{"compound": "gaseous P(SiH3)2", "system": "name: bis(silyl)phosphorus", "method": "ωB97M-V//ωB97X-D3(BJ)", "P 3p weight in the hole orbital created by vertical ionization [%]": 86, "H 1s weight in the hole orbital created by vertical ionization [%]": 12, "rms radius of the hole orbital for vertical ionization [Å]": 1.7}
{"compound": "freestanding ZrO₂ membrane with (001) faces and 8 cation layers, derived from the polar oIII polymorph (Pca2_1)", "system": "polar axis: c, supercell: 1×2, negative-to-positive face transfer: 1 O²⁻ per 53 Å²", "method": "r2SCAN+rVV10", "remark": "not checked against measurements", "percent change in the distance between cation planes 1 and 2 with respect to the bulk (counting from the positively polarized surface) [%]": 0.5, "percent change in the distance between cation planes 2 and 3 with respect to the bulk (counting from the positively polarized surface) [%]": -0.8, "percent change in the distance between cation planes 3 and 4 with respect to the bulk (counting from the positively polarized surface) [%]": -1.1, "percent change in the distance between cation planes 4 and 5 with respect to the bulk (counting from the positively polarized surface) [%]": -0.2, "percent change in the distance between cation planes 5 and 6 with respect to the bulk (counting from the positively polarized surface) [%]": -0.2, "percent change in the distance between cation planes 6 and 7 with respect to the bulk (counting from the positively polarized surface) [%]": 0.6}
{"compound": "wurtzite AlN alloyed with La at 16.7% of the cation sites", "system": "(0001) film, εxx = εyy = +1%, single SQS cell (Al₄₀La₈N₄₈), single ferroelectric domain", "method": "DFT (LDA)", "remark": "not checked against measurements", "stiffness coefficient C11 [GPa]": 270, "stiffness coefficient C12 [GPa]": 125, "stiffness coefficient C13 [GPa]": 107, "stiffness coefficient C33 [GPa]": 283, "stiffness coefficient C44 [GPa]": 79}
{"compound": "clean Co(0001)", "system": "ordered monolayer of the phosphonic acid C2H7O3P (R-PO(OH)2 → RPO3H* + ½ H2, R = ethyl)", "method": "optB88-vdW on rev-vdW-DF2 geometries", "remark": "this kind of calculation missed its lab check", "molecular areal density of lowest energy per molecule (candidates 3.17, 3.81 and 4.76) [molecules/nm²]": 4.76}
{"compound": "parallel bilayer of CdI2-type ZnCl2 on H-MoTe2 sliding from AbA BcA to AbA CaB stacking", "system": "site letters run upward, cations lowercase and anions uppercase, layers constrained to equal in-plane lattice constants", "method": "r2SCAN+rVV10", "remark": "not checked against measurements; rough, as the fitted sliding curve is poor", "sliding barrier (out of AbA BcA stacking) [meV per unit cell]": 14.85, "sliding barrier per area (out of AbA BcA stacking) [meV/Å²]": 1.374, "interlayer slip barrier from AbA CaB stacking [meV per unit cell]": 5.78}
{"compound": "a Ge dangling bond (backed by two Ge and one O) near the interface of GeO2 on Ge(001)", "system": "0.9 Å into the Ge from interface 1, total charge 0, reaction: Ge-H + H′2 → Ge-H′ + HH′", "method": "HISS", "remark": "one path at one site in one model; an end point may not be fully relaxed; not checked against measurements", "initial state (IS) energy with the noninteracting neutral passivated defect and H₂ gas molecule as the reference [eV]": 0.36, "EFS relative to isolated neutral passivated site + H₂(g) [eV]": 0.20}
{"compound": "HfF₄ bulk", "space_group": "C2/c", "system": "etch reaction HfF4(s) + 3 HI(g) → HfFI3(g) + 3 HF(g)", "method": "RPBE//r2SCAN+rVV10", "remark": "only r2SCAN+rVV10 has a lab check's verdict", "overall reaction energy per removed atom [eV]": 1.58}
{"compound": "bare W(110)", "system": "tetrakis(dimethylamido)hafnium adsorbed on a full inhibitor layer of acetylacetone (enol) (bound by Hacac → C5H7O2* + ½ H2; 2.7 per nm²), 1.48 nm² cell", "method": "transition-state theory on rev-vdW-DF2//r2SCAN+rVV10", "remark": "not checked against measurements; with estimated vibrations", "decadic logarithm of the molecular desorption rate constant in s⁻¹ at 150 °C": 12.8}
{"compound": "one Ir atom on free-standing monolayer h-BN with a single B vacancy, at 6% biaxial tension", "method": "rev-vdW-DF2 on r2SCAN+rVV10 geometries", "remark": "the same calculation in r2SCAN+rVV10 missed its lab check", "E_sheet + E_free atom − E_sheet+atom at the most stable site [eV]": 9.97, "transition-state energy for penetration relative to the free atom [eV]": -9.25, "energy change from an adatom on the pristine sheet to the most stable site [eV]": -8.23, "energy difference between the penetration transition state and an adatom on the pristine sheet, positive if the transition state is higher [eV]": -7.51}
{"compound": "diamond cubic Si", "space_group": "Fd-3m", "system": "interstitial C next to interstitial C, charge -1, spin 1/2, about Cs symmetry, nucleus: Si with 4 Si at 2.32 to 2.36 Å, 3.14 Å from the atom with the most spin, mean of 2 alike", "method": "DFT-HSE06", "remark": "the isotropic part lacks core polarization", "²⁹Si Fermi contact term [MHz]": -39.0, "²⁹Si dipolar hyperfine coupling T (A∥ = a_iso + 2T) [MHz]": -4.37}
{"compound": "single Cu adatom on graphene under 3% of biaxial tension", "method": "r2SCAN+rVV10", "shortest interatomic distance to C at the equilibrium adsorption site (lowest in energy) [Å]": 2.11, "adatom z coordinate at its ground-state site, with the clean surface's topmost atom at z = 0 [Å]": 2.03, "net atomic charge from Bader analysis at the most stable site [e]": 0.19, "size of the adatom's Hirshfeld spin moment at its lowest-energy binding site [μ_B]": 0.69}
{"compound": "InP (F-43m) with a substitutional magnesium concentration of 1.2×10²¹ cm⁻³ (6.25% of the indium sublattice)", "system": "periodic impurity array (q = 0), undoped r2SCAN+rVV10 latt. params., w/o SOC", "method": "LAK on r2SCAN geometries", "remark": "not checked against measurements", "Fermi energy below the valence band edge for jellium doping of the pure host to the same hole density [eV]": 0.256}
{"compound": "N on O's site in amorphous In-Ga oxide (In:Ga = 2:1)", "system": "at an O site originally bonded to Ga at 1.87 Å, Ga at 1.92 Å, In at 2.24 Å, Fermi level at the conduction band minimum, against ½N2 and ½O2", "method": "DFT-HSE06", "remark": "a learned potential made the glass; not checked against measurements, and a related check on crystals missed; one site in one model; may include the glass's own relaxation", "formation energy at charge +1 [eV]": 4.54, "formation energy at charge -1 [eV]": 4.04}
{"compound": "amorphous In-Ga-Zn oxide (In:Ga:Zn = 2:1:1)", "system": "In atom (neighbours O at 2.04, 2.11, 2.13, 2.16, 2.17 and 2.54 Å; nearest metal Zn at 3.16 Å; 3.64 Å from the defect) at an O vacancy (charge +2; the missing O was bonded to 1 In and 2 Ga; nearest metals Ga at 2.3 Å, In at 2.5 Å, Ga at 2.6 Å, In at 3.1 Å and In at 3.6 Å)", "method": "HSE06 ΔSCF on r2SCAN geometries", "remark": "not checked against measurements; a learned potential made the glass; without the cell's charged background, about 0.2 eV higher per unit of positive charge", "In 3d core-level binding energy shift relative to the In average in the defect-free film [eV]": -0.80}
{"compound": "a-SiO₂ slab with 4.1 surface OH per nm²", "system": "reaction O-[C3H9Si]* + Ru(acac)2(CO)2 → O-Ru(acac)(CO)2* + [C3H9Si]acac (Ru(acac)2(CO)2 = bis(acetylacetonato)dicarbonylruthenium) at a full inhibitor layer of (dimethylamino)trimethylsilane (bound by SiMe3(NMe2) + H* → SiC3H9* + C2H7N; 2.8 per nm²), slab cell with a surface area of 1.45 nm²", "method": "HSE06-D3(BJ)//r2SCAN+rVV10", "remark": "not checked against measurements; from a constrained structure, not a true saddle; one patch of a glass that a learned potential made; the slab has a lower form", "transition-state energy relative to the separated reactants [eV]": 3.24, "ETS − EIS, with the adsorbed state as initial state (IS) [eV]": 4.14}
{"compound": "hydroxylated monoclinic HfO₂ (1̄11) facet with 2.3 terminal OH and 2.3 μ-OH groups per nm²", "system": "Cl atom (bonded to Hf of the surface) of reacted SOCl2 (split into ClOS (on Hf and O) and Cl (on Hf)), adsorption density 0.76 nm⁻²", "method": "r2SCAN+rVV10", "remark": "other products may be lower", "bond length between adsorbate Cl and surface Hf [Å]": 2.51, "vertical position with respect to the top non-H surface atom prior to adsorption [Å]": 0.9}
{"compound": "the aqueous cleavage of the Zr-N bond of ZrF3-NHZr(OH)3 (a cluster model of the oxidised surface of a nitride of Zr) by HF2⁻", "system": "3 further explicit waters, etchant at 1 mol/L, a path on which the metal first binds the new group", "method": "B3LYP-D4/C-PCM", "remark": "this method missed its lab check; another path, with a much lower barrier, may be taken instead; the metal has fewer neighbors than in many solids, so may react far more easily than its film; the metal may hold too few waters; ωB97M-V's barriers on metals are below measured ones; forms with a further bridge, which can be much lower, were left out", "free energy difference at 25 °C between the two points that fix the ωB97M-V barrier (upper minus lower) [kJ/mol]": 81.4}
{"compound": "Si dangling bond with mixed Ge/O/Si backbonding near the interface of a HfO₂/SiO₂ stack on Si₀.₅Ge₀.₅(001) pseudomorphic to Si", "system": "0.6 Å into the Si₀.₅Ge₀.₅ from interface 1, its upper (001) face against SiO₂", "method": "DFT-r2SCAN", "remark": "one site in one model; shallow levels aren't counted", "q (E_VBM ≤ EF ≤ E_CBM, Si₀.₅Ge₀.₅) [e]": 0.00}
{"compound": "amorphous SiBCN with 8% H (modelled as Si28B24N54C8H10)", "system": "reaction Si-C + NH3 → Si-NH2 + H-C of one molecule with one Si-C bond, at one 1.88 Å bond picked as typical, with the attacked Si bonded to 3 N and 1 C, and the leaving C to 1 B and 3 Si at angles of 77°, 99° and 115° to the bond, at the transition state", "method": "r2SCAN+rVV10", "remark": "the glass is a bond-switching model; other bonds change too; the highest of 2 saddles; the H passes by way of another atom; a higher saddle may lie on the way; the search may have missed a lower form", "imaginary normal-mode frequency with the remainder of the glass matrix immobilized [1/cm]": 948, "Si(attacked)–C(leaving) distance [Å]": 2.16, "d(Si–N) between the attacked atom and the N from the molecule [Å]": 1.88, "distance between the attacking molecule's nitrogen and the transferring hydrogen [Å]": 1.53, "distance between the leaving C and the transferred H [Å]": 2.93}
{"compound": "In₂O₃ (amorphous)", "system": "mean spectrum of 8 random O atoms, quenched, defect-free, sample ID 3, 1 eV broadening applied, energy calibrant: measured ZnO peak", "method": "r2SCAN with half a core hole", "remark": "such values missed their lab check; a learned potential made the glass", "oxygen K-edge photoabsorption onset (defined by σ reaching 0.25 Mb) [eV]": 531.23, "normalized first moment of the O K-edge XAS spectrum over 528–548 eV [eV]": 538.40, "E_peak (O K-edge XAS, peak 1 of 2) [eV]": 533.4, "hν at the 2nd of 2 O K-edge absorption maxima [eV]": 539.6}
{"compound": "the gas-phase dissociative electron attachment e⁻ + FeCpCl(CO) → FeCp(CO) + Cl⁻", "method": "r2SCAN-D4//ωB97X-D3(BJ)", "remark": "not checked against measurements; a ground state's spin is unsure", "Eth (thermochemical, 0 K) [eV]": -0.09}
{"compound": "substitutional Nb on one Si site 4.5 Å below the Si-terminated CoSi₂(111) surface", "method": "BEEF-vdW on rescaled rev-vdW-DF2 geometries", "remark": "the same calculation in rev-vdW-DF2 missed its lab check on pure metals; the thin clean slab is slightly more stable with its upper planes slid", "substitutional energy of Nb at the Si site (μ_Nb and μ_Si from the pure solids) [eV]": 0.53, "segregation energy E_seg with respect to the same type of site at a depth of 6.1 Å (negative if this site is favoured) [eV]": 0.02}
{"compound": "HCHO adsorbed on amorphous Al2O3 with 7.2 OH per nm²", "system": "coverage 0.90 per nm², reacted: CH3O2 (with OH from the surface, on Al)", "method": "HSE06-D3//r2SCAN+rVV10", "remark": "not checked against measurements; one small patch, and a learned potential made the glass; the surface is metastable, as it has a lower form; other products may be lower", "reactive adsorption energy from the gas (negative if exothermic) [eV]": -1.08}
{"compound": "HfCl₄ on the fully Ge–H terminated Ge(111) surface", "system": "coverage 0.80 × 10¹⁴ cm⁻², molecular state", "method": "r2SCAN+rVV10", "total Bader charge summed over the adsorbate atoms, net of nuclear charge [e]": -0.06, "vacuum level shift upon adsorption [eV]": 0.46}
{"compound": "monoclinic (P21/c) Hf0.5Zr0.5O2 with Gd on 3.12% of the cation sites, Ga on 3.12% of the cation sites and compensating vacancies on 1.56% of the O sites", "system": "stress-free, one quasi-random Hf15Zr15GdGaO63 cell", "method": "DFT-r2SCAN", "remark": "not checked against measurements", "pseudocubic lattice parameter, shortest axis [Å]": 5.145, "pseudocubic lattice parameter bpc, with apc ≤ bpc ≤ cpc [Å]": 5.201, "longest pseudocubic lattice constant [Å]": 5.323}
{"compound": "amorphous Hf₄₁Si₁₁N₄₈ with one Hf atom replaced by Ru", "system": "site average", "method": "DFT-r2SCAN", "remark": "not checked against measurements; a learned potential made the glass; the electronic state varies in some hops; some hops don't start from their lowest state; sites were chosen for an easy hop of the host's atom", "jump barrier into an adjacent hafnium vacancy [eV]": 1.15}
{"compound": "polar orthorhombic (Pca21) Hf₀.₅Zr₀.₅O₂ with Ba on 3.12% of the cation sites and compensating vacancies on 1.56% of the O sites", "system": "(111)-oriented film, ε = -3% (biaxial), one Zr₁₆Hf₁₅BaO₆₃ special quasirandom structure, monodomain, x1 along the long cell axis, x3 along P referenced to fluorite", "method": "DFT (LDA)", "remark": "not checked against measurements", "stiffness coefficient C11 [GPa]": 441, "stiffness coefficient C22 [GPa]": 379, "stiffness coefficient C33 [GPa]": 336, "stiffness coefficient C23 [GPa]": 124, "stiffness coefficient C13 [GPa]": 149, "stiffness coefficient C12 [GPa]": 192}
{"compound": "Si–O bond cleavage in Si(OSiH₃)(OH)₂-OSiH₃ (a cluster model of SiO₂) by HF in aqueous solution", "system": "no further explicit waters, etchant at 1 mol/L, associative path", "method": "B3LYP-D4/C-PCM", "remark": "this method missed its lab check", "free energy difference at 25 °C between the two points that fix the ωB97M-V barrier (upper minus lower) [kJ/mol]": 108.1}
{"compound": "the gas-phase reaction Sn(SiCl3)Cl3 → SnCl3 + SiCl3", "method": "PBE0-D3(BJ)", "d_reactant(Sn-Si), leaving ligand [Å]": 2.573, "overall Wiberg-Mayer bond order between the leaving ligand and the rest of the complex": 0.76, "reciprocal of the compliance constant of the bond that breaks [N/m]": 138, "Σq_Bader over the atoms of the leaving ligand, reactant state [e]": 0.03, "electronic dissociation energy to unrelaxed fragments [kJ/mol]": 249}
{"compound": "a parallel bilayer of MoSe2 in AbA BcB stacking", "system": "at -2% biaxial strain, sites lettered from the bottom, anions in capitals", "method": "HSE06 on r2SCAN+rVV10 geometries", "remark": "not checked against measurements", "splitting between the two highest valence bands at K [meV]": 43, "atom-averaged electrostatic potential of the upper layer minus that of the lower layer [mV]": -37.3}
{"compound": "clean Ru(0001)", "system": "reaction [C5H7O2]* + Ru(PhEt)(Et-chd) → [C5H7O2]Ru(PhEt)* + Et-chd (Ru(PhEt)(Et-chd) = (1-ethyl-1,4-cyclohexadiene)(ethylbenzene)ruthenium) at a full inhibitor layer of acetylacetone (enol) (bound by Hacac → C5H7O2* + ½ H2; 2.5 per nm²), slab cell with a surface area of 1.57 nm²", "method": "rev-vdW-DF2//r2SCAN+rVV10", "remark": "not checked against measurements", "reaction energy from the separated reactants to the separated products [eV]": 1.34}
{"compound": "gas-phase reaction Mo(NEt2)6 + NH3 → Mo(NH2)(NEt2)5 + HNEt2", "method": "PBE0-D3(BJ)", "remark": "a species has a lower, rearranged form", "magnitude of the imaginary frequency at the transition state [1/cm]": 1022, "interatomic distance between nitrogen and hydrogen in the transition state, for the bond that breaks [Å]": 1.177, "interatomic distance between molybdenum and nitrogen in the transition state, for the bond that breaks [Å]": 2.488, "interatomic distance between nitrogen and hydrogen in the transition state, for the bond that forms [Å]": 1.364, "interatomic distance between molybdenum and nitrogen in the transition state, for the bond that forms [Å]": 2.259}